Computed values

Task: estimate the r²SCAN result for Sr2BN2Br (R-3m, No. 166) (evaluated at temperature T = 300 K).
Answer: phonon frequency below which 50% of the heat is carried for a grain size of 100 nm 76 cm^-1 and phonon frequency below which 90% of the heat is carried for a grain size of 100 nm 134 cm^-1

Task: estimate the r2SCAN+U result for LaMn3Ga4O12 (Im-3, No. 204) (evaluated at temperature T = 300 K).
Answer: phonon frequency below which 50% of the heat is carried for a grain size of 100 nm 91 cm^-1 and phonon frequency below which 90% of the heat is carried for a grain size of 100 nm 240 cm^-1

Q: What does r²SCAN give for KAlP4O12 (C2/m, No. 12) (evaluated at temperature T = 600 K)?
A: The phonon frequency below which 50% of the heat is carried for a grain size of 100 nm is 134 cm^-1 and the phonon frequency below which 90% of the heat is carried for a grain size of 100 nm is 721 cm^-1.

Task: estimate the r²SCAN result for TiTa(PO4)3 (R3c) (at 300 K).
Answer: phonon frequency below which 50% of the heat is carried for a grain size of 100 nm 88 cm^-1 and phonon frequency below which 90% of the heat is carried for a grain size of 100 nm 316 cm^-1

Q: What does r²SCAN give for NbP4O12 (C2/c, No. 15) (evaluated at temperature T = 600 K)?
A: The phonon frequency below which 50% of the heat is carried for a grain size of 100 nm is 62 cm^-1 and the phonon frequency below which 90% of the heat is carried for a grain size of 100 nm is 962 cm^-1.

Q: What does r2SCAN+U give for Ag2MnTeO6 (R3) (at 600 K)?
A: The phonon frequency below which 50% of the heat is carried for a grain size of 100 nm is 112 cm^-1 and the phonon frequency below which 90% of the heat is carried for a grain size of 100 nm is 329 cm^-1.

Task: estimate the r²SCAN result for LaCrO4(OH) (P21/c, No. 14) (evaluated at temperature T = 300 K).
Answer: phonon frequency below which 90% of the heat is carried for a grain size of 100 nm 247 cm^-1

Q: What does r²SCAN give for MgS2O7 (P-1) (at 300 K)?
A: The phonon frequency below which 90% of the heat is carried for a grain size of 100 nm is 202 cm^-1.

Task: estimate the r²SCAN result for germanium nitride (Ge3N4) (I-43d, No. 220) (evaluated at temperature T = 600 K).
Answer: phonon frequency below which 50% of the heat is carried for a grain size of 100 nm 160 cm^-1 and phonon frequency below which 90% of the heat is carried for a grain size of 100 nm 315 cm^-1

Task: estimate the r²SCAN result for barium magnesium pyrophosphate (BaMgP2O7) (P21/c, No. 14) (evaluated at temperature T = 300 K).
Answer: phonon frequency below which 90% of the heat is carried for a grain size of 100 nm 238 cm^-1

Q: What does r2SCAN+U give for manganese iron cyclotetraphosphate (MnFeP4O12) (C2/c, No. 15) (evaluated at temperature T = 300 K)?
A: The phonon frequency below which 90% of the heat is carried for a grain size of 100 nm is 267 cm^-1.

Q: What does r²SCAN give for LaCu7O12 (Im-3, No. 204) (evaluated at temperature T = 600 K)?
A: The phonon frequency below which 50% of the heat is carried for a grain size of 100 nm is 98 cm^-1 and the phonon frequency below which 90% of the heat is carried for a grain size of 100 nm is 247 cm^-1.

Task: estimate the r2SCAN+U result for AgNi(SO4)2 (P-1, No. 2) (evaluated at temperature T = 300 K).
Answer: phonon frequency below which 50% of the heat is carried for a grain size of 100 nm 57 cm^-1

Task: estimate the r²SCAN result for potassium dodecahydro-closo-dodecaborate (K2B12H12) (Fm-3, No. 202) (evaluated at temperature T = 600 K).
Answer: phonon frequency below which 50% of the heat is carried for a grain size of 100 nm 46 cm^-1

Task: estimate the r²SCAN result for K2SmMoO4(PO4) (Ibca, No. 73) (evaluated at temperature T = 300 K).
Answer: phonon frequency below which 50% of the heat is carried for a grain size of 100 nm 125 cm^-1

Q: What does r2SCAN+U give for chromium potassium sulfate (KCr(SO4)2) (P-3, No. 147) (evaluated at temperature T = 300 K)?
A: The phonon frequency below which 50% of the heat is carried for a grain size of 100 nm is 93 cm^-1.

Task: estimate the r2SCAN+U result for gillespite II (BaFeSi4O10) (evaluated at temperature T = 300 K).
Answer: phonon frequency below which 50% of the heat is carried for a grain size of 100 nm 124 cm^-1 and phonon frequency below which 90% of the heat is carried for a grain size of 100 nm 536 cm^-1

Task: estimate the r2SCAN+U result for K3Co2F7 (C2, No. 5) (evaluated at temperature T = 300 K).
Answer: phonon frequency below which 50% of the heat is carried for a grain size of 100 nm 77 cm^-1 and phonon frequency below which 90% of the heat is carried for a grain size of 100 nm 317 cm^-1

Q: What does r2SCAN+U give for Y3Fe2Al3O12 garnet (evaluated at temperature T = 300 K)?
A: The phonon frequency below which 50% of the heat is carried for a grain size of 100 nm is 72 cm^-1 and the phonon frequency below which 90% of the heat is carried for a grain size of 100 nm is 229 cm^-1.

Task: estimate the r2SCAN+U result for cobalt metaphosphate (CoP2O6) (C2/c, No. 15) (evaluated at temperature T = 300 K).
Answer: phonon frequency below which 90% of the heat is carried for a grain size of 100 nm 218 cm^-1

Q: What does r²SCAN give for Ba2CaWN4 (Fddd, No. 70) (evaluated at temperature T = 300 K)?
A: The phonon frequency below which 50% of the heat is carried for a grain size of 100 nm is 71 cm^-1.

Task: estimate the r²SCAN result for SnO(SO4) (C2/c, No. 15) (evaluated at temperature T = 300 K).
Answer: phonon frequency below which 50% of the heat is carried for a grain size of 100 nm 74 cm^-1 and phonon frequency below which 90% of the heat is carried for a grain size of 100 nm 255 cm^-1

Task: estimate the r²SCAN result for KNaAl2O(AsO4)2 (Pnma, No. 62) (evaluated at temperature T = 300 K).
Answer: phonon frequency below which 50% of the heat is carried for a grain size of 100 nm 254 cm^-1

Task: estimate the r²SCAN result for Mg4P6N12Se (I-43m, No. 217) (evaluated at temperature T = 600 K).
Answer: phonon frequency below which 50% of the heat is carried for a grain size of 100 nm 132 cm^-1 and phonon frequency below which 90% of the heat is carried for a grain size of 100 nm 400 cm^-1